* MgPbPd4SnY [C2/m]: DFT (r2SCAN) mean separation ⟨d⟩ between tin and its 14 closest neighbors 3.054 Å, mean separation ⟨d⟩ between lead and its 14 closest neighbors 3.112 Å